First-principles data

Ni5Zn2Si (Cmmm), (221) surface, no spin
functional: r2SCAN
E_surf: 1.8 J/m^2